First-principles data

rhombohedral Tl4C3 (R-3m)
functional: DFT (LDA)
lowest optical phonon at the zone centre (negative if imaginary): 32.44 cm⁻¹

cubic Na3Au (Fm-3m)
functional: DFT (LDA)
lowest optical phonon at the zone centre (negative if imaginary): 88.20 cm⁻¹

rhombohedral ScBi2FeO6 (R3)
functional: PET-OMat-S (machine-learned potential)
remark: not the ground state
lowest optical phonon at the zone centre (negative if imaginary): 81.62 cm⁻¹

tetragonal Ba2ZrTiO6 (P4/mmm), (100)-plane biaxial strain: +1%
functional: rigid-ion Morse (force field)
lowest optical phonon at the zone centre (negative if imaginary): 101.3 cm⁻¹

cubic NaAg3Cl4 (P-43m)
functional: GFN1-xTB (tight binding)
lowest optical phonon at the zone centre (negative if imaginary): 36.12 cm⁻¹

monoclinic BST50 (Cm), (001)-plane biaxial strain: +3%
functional: DFT-r2SCAN
lowest optical phonon at the zone centre (negative if imaginary): 88.21 cm⁻¹
mean electronic relative permittivity: 5.021
long-wavelength refractive index (mean over directions): 2.241
measured: Ba0.5Sr0.5TiO3 (alloy, Pm-3m): electronic permittivity 5.43 (298 K, square of refractive index, film deposited at 25% OMR, refractive index squared); Ba0.5Sr0.5TiO3 (alloy, perovskite, Pm-3m): refractive index 2.19 (film, at 850 nm, average over 800-900 nm, Swanepoel envelope)

monoclinic Zr2N2O (P2_1/m), (001)-plane biaxial strain: +3%
functional: PET-MAD-S 1.6 (machine-learned potential)
lowest optical phonon at the zone centre (negative if imaginary): -73.91 cm⁻¹

orthorhombic zinc germanium nitride
functional: DFT-PBE
lowest optical phonon at the zone centre (negative if imaginary): 125.2 cm⁻¹
mean electronic relative permittivity: 6.158
long-wavelength refractive index (mean over directions): 2.482
measured: ZnGeN2 (Pna21): refractive index 2.46 (film, at 632.8 nm, along c, ellipsometry)

orthorhombic Ge7Si (Amm2), shear strain of +2.25% between the [001] and [100] directions
functional: GFN1-xTB (tight binding)
lowest optical phonon at the zone centre (negative if imaginary): 48.83 cm⁻¹

trigonal Cu2Al3 (P-3m1), +1.6% biaxial strain in (0001), no Poisson relaxation
functional: PET-OMat-S (machine-learned potential)
lowest optical phonon at the zone centre (negative if imaginary): 101.9 cm⁻¹

orthorhombic TiHf2NbSi4 (Pmmm)
functional: DFT-PBEsol
lowest optical phonon at the zone centre (negative if imaginary): 58.85 cm⁻¹

hexagonal SrAu5 (P6/mmm), +1.5% axial strain in the [0001] direction
functional: DFT-r2SCAN
lowest optical phonon at the zone centre (negative if imaginary): 37.37 cm⁻¹

orthorhombic Cd2CrGe2 (Imm2)
functional: PET-OMat-S (machine-learned potential)
lowest optical phonon at the zone centre (negative if imaginary): -29.92 cm⁻¹

tetragonal NaLiCl2 (P4/mmm)
functional: PET-MAD-S 1.6 (machine-learned potential)
lowest optical phonon at the zone centre (negative if imaginary): 41.50 cm⁻¹

monoclinic HfSn3S5Se3 (Pm)
functional: MACE-MPA-0+D3(BJ) (machine-learned potential)
lowest optical phonon at the zone centre (negative if imaginary): 24.66 cm⁻¹

2H-SiGe, -1.2% axial strain in the [0001] direction
functional: DFT-r2SCAN
lowest optical phonon at the zone centre (negative if imaginary): 74.53 cm⁻¹

tantalum disulfide, 2D form, under an in-plane biaxial strain of -2.4%
functional: DFT-PBEsol
lowest optical phonon at the zone centre (negative if imaginary): 235.8 cm⁻¹

Ga5AlN6 (P3m1)
functional: DFT-r2SCAN
lowest optical phonon at the zone centre (negative if imaginary): 80.87 cm⁻¹
mean electronic relative permittivity: 5.187
long-wavelength refractive index (mean over directions): 2.277

tetragonal Rb2Na2PBr (P4mm)
functional: DFT (LDA)
lowest optical phonon at the zone centre (negative if imaginary): 49.66 cm⁻¹

Zr2SnTiO8 (I-42m)
functional: DFT-r2SCAN
lowest optical phonon at the zone centre (negative if imaginary): 89.30 cm⁻¹

HfSSe (P3m1), +4.5% shear strain between [1-100] and [11-20]
functional: PET-MAD-S 1.6+D3(BJ) (machine-learned potential)
lowest optical phonon at the zone centre (negative if imaginary): 118.4 cm⁻¹

hexagonal ZrBeSi (P6_3/mmc), (11-20)-plane biaxial strain: -3%
functional: PET-MAD-S 1.6 (machine-learned potential)
lowest optical phonon at the zone centre (negative if imaginary): 190.9 cm⁻¹

orthorhombic scandium tantalate (Cmc2_1)
functional: SevenNet-l3i5 (machine-learned potential)
lowest optical phonon at the zone centre (negative if imaginary): 28.45 cm⁻¹

alpha-quartz silica, (0001)-plane biaxial strain: +1%
functional: DFT-PBE
lowest optical phonon at the zone centre (negative if imaginary): 107.4 cm⁻¹
mean electronic relative permittivity: 2.396
long-wavelength refractive index (mean over directions): 1.548
birefringence (extraordinary less ordinary index): 0.005
measured: unstrained SiO2 (quartz, P3121): refractive index 1.55 (rounded), size of the birefringence 0.009 (approximate value); unstrained SiO2 (α-quartz, P3121): electronic permittivity 2.4

cubic ruthenium ditelluride (Pa-3)
functional: DFT-PBE
lowest optical phonon at the zone centre (negative if imaginary): 98.37 cm⁻¹

cubic Cd2AgAl (F-43m)
functional: PET-MAD-S 1.6 (machine-learned potential)
lowest optical phonon at the zone centre (negative if imaginary): 67.95 cm⁻¹

L12 MgAg3
functional: CHGNet 0.3.0 (machine-learned potential)
lowest optical phonon at the zone centre (negative if imaginary): 72.61 cm⁻¹

monoclinic Sc4N3F3 (C2)
functional: SevenNet-0 (machine-learned potential)
lowest optical phonon at the zone centre (negative if imaginary): 128.8 cm⁻¹

monoclinic tantala (P2_1/m), same cell size and shape as V2O5
functional: PBE+D3(BJ)
lowest optical phonon at the zone centre (negative if imaginary): 53.18 cm⁻¹

fluorite-type SnO2 (Fm-3m)
functional: revPBE
lowest optical phonon at the zone centre (negative if imaginary): 284.7 cm⁻¹

rock-salt silver chloride (Fm-3m), +2.4% biaxial strain in (111), no Poisson relaxation
functional: DFT-PBEsol
lowest optical phonon at the zone centre (negative if imaginary): 89.95 cm⁻¹

orthorhombic PTaO4 (Cmcm)
functional: DFT-PBE
lowest optical phonon at the zone centre (negative if imaginary): -179.1 cm⁻¹